* orthorhombic Mo2VReTe8 [Imm2, no. 44]: r2SCAN+rVV10 calculated lowest direct bandgap 0.779 eV
* orthorhombic W4Ru3Ir [Fmm2, no. 42]: AM05 (remark: doubtful: it includes the strain energy of another functional's geometry) formation energy from the elements -0.02 eV/atom
* orthorhombic Ag3VSe4 [Ima2, no. 46]: GGA-PBEsol cell volume per atom 23.0 Å3/atom
* tetragonal Zn4NiCuGa2 [P4/mmm, no. 123]: GGA-PBEsol cell volume per atom 13.7 Å3/atom
* monoclinic C8H10N2 [P21/c, no. 14]: HSE06+D3(BJ) calculated lowest direct bandgap 7.847 eV, reciprocal of the direction-averaged inverse hole effective mass 1.696 m0
* trigonal V3S4Se2 [P3m1, no. 156]: HSE06+D3(BJ) net magnetic moment μ 0.33 μB/atom
* tetragonal Ru4Pt3 [I4/mmm, no. 139]: GGA-PBEsol mean density of states in a window of roughly ±0.2 eV centred on EF 0.839 states/eV per atom
* Rb2CuAgHfTe4 [C222]: SCAN0 calculated bandgap energy 2.96 eV